Computed values

two-atom system of uncharged Cd and Te in free space, state: lowest found, energy reference: free atoms by scalar-relativistic PBE0 (remark: not checked against measurements) => two-body interaction energy at 0.8 Å separation 705.2 eV, two-body interaction energy at 0.9 Å separation 450.9 eV, two-body interaction energy at 1 Å separation 286.6 eV, two-body interaction energy at 1.1 Å separation 181.7 eV, two-body interaction energy at 1.2 Å separation 115.9 eV, two-body interaction energy at 1.3 Å separation 74.56 eV